r2SCAN+rVV10 predicts that CsKPtTe2Se (space group P-1) has a density of 5.39 g cm⁻³ and a crystal binding energy relative to isolated atoms of 3.45 eV atom⁻¹. r2SCAN+rVV10 predicts that cubic Ag6VCl8 (space group Fm-3m) (remark: the magnetic order is undecided) has a magnetic moment per atom of 0.0 μ_B/atom. DFT-r2SCAN gives tetragonal TiCuAg2 (space group P4/nmm) a modulus of rigidity of 35 GPa and a modulus of elasticity of 96 GPa. DFT-r2SCAN predicts that the (1 0 1) surface plane of monoclinic Ta4BeSi3As4 (space group Pm) has a surface energy of 1.6 J m-2. DFT-r2SCAN gives rhombohedral GaSn2TaO6 (space group R3) a modulus of rigidity of 22 GPa and a modulus of elasticity of 53 GPa. DFT-HSE06 gives Sr4Be4(PO4)4(OH)3F (space group P1) a magnetic moment per atom of 0.0 μ_B/atom. DFT-r2SCAN predicts that Mn4FeSb4 (space group C2/m) has a modulus of rigidity of 28 GPa and a modulus of elasticity of 69 GPa. DFT-r2SCAN predicts that triclinic Ca46Sc3Al17 (space group P1) has a cell volume per atom of 32 Å³/atom. r2SCAN+rVV10 predicts that monoclinic KC4Bi2Se (space group P2/m) has an E_f of -0.3 eV atom⁻¹. r2SCAN+rVV10 predicts that tetragonal Cu4Ga3AlTe8 (space group P-4) has a bulk elastic modulus of 58 GPa. HSEsol gives monoclinic Cs2GaAlTe4 (space group C2) a theoretical bandgap of 2.4 eV. r2SCAN+rVV10 predicts that monoclinic CdSnO2(OH)2 (space group C2/m) has a cell volume per atom of 11 Å³/atom. r2SCAN+rVV10 gives trigonal BiCuSe2 (space group P3m1) an E_f of -0.2 eV atom⁻¹. Measurements on BiCuSe2 (phase not stated) find a formation enthalpy of -105.9 kJ/mol (298 K, EMF). r2SCAN, against HSE06's band edges predicts that Ca on La's site in SrLa2TaS6Cl (space group P21) has a donor level below the CBM of 1.61 eV, an acceptor CTL w.r.t. VBM of 0.94 eV, a deepest defect transition level, from the nearer of the VBM and CBM of 0.94 eV, an acceptor PL peak energy of 1.31 eV and a classical barrier for nonradiative carrier capture of 0.71 eV. DFT-r2SCAN predicts that trigonal Ag6Hg3In2 (space group P-3) has a density of 10.89 g cm⁻³, a crystal binding energy relative to isolated atoms of 2.13 eV atom⁻¹ and a DOS at EF of 0.306 per eV per atom. r2SCAN+rVV10 predicts that orthorhombic BaTiN2 (space group Pbca) has an E_f of -1.6 eV atom⁻¹. DFT-r2SCAN predicts that triclinic GdGa23B8N32 (space group P1) has an E_f of -0.7 eV atom⁻¹. HSE06 with spin-orbit coupling where it matters, averaged at 300 K, over all directions predicts that orthorhombic Be3TeSe2 (space group Cmc2_1) (carriers: holes) has an average hole effective mass (HSE06) of 0.55 m₀. r2SCAN+U predicts that triclinic Li3Mg5Ti14Si2O32 (space group P1) has a Debye velocity vD of 4.72 km s⁻¹, a maximum sound velocity over all directions of 8.39 km s⁻¹, a minimum sound velocity over all directions of 3.66 km s⁻¹, a longitudinal acoustic impedance of the polycrystalline aggregate of 30.1 MRayl and an amorphous limit of the lattice thermal conductivity at 300 K from the Cahill model of 1.41 W m⁻¹ K⁻¹. DFT-r2SCAN predicts that monoclinic NdCuO3 (space group C2/m) has a cell volume per atom of 13 Å³/atom. DFT-r2SCAN gives the (10-11) surface of YZrRe3Os (space group R3m) a surface energy of 2.5 J m-2. DFT-r2SCAN gives trigonal Lu6Ta3C8 (space group P-31m) (remark: the magnetic order is undecided) a max. atomic moment of 0.04 Bohr magnetons, a net magnetization of 0.04 T and a magnitude of the spin polarisation of the Fermi-level density of states of 11 %. DFT-r2SCAN predicts that rhombohedral ScTiC2 (space group R-3m) has a modulus of rigidity of 123 GPa and a modulus of elasticity of 307 GPa. r2SCAN+rVV10 predicts that tetragonal CsPt2In3 (space group P4/nmm) has a density of 9.25 g cm⁻³, an E_compound − E_competing phases of 29 meV atom⁻¹, a crystal binding energy relative to isolated atoms of 3.96 eV atom⁻¹ and a DOS at EF of 0.38 per eV per atom.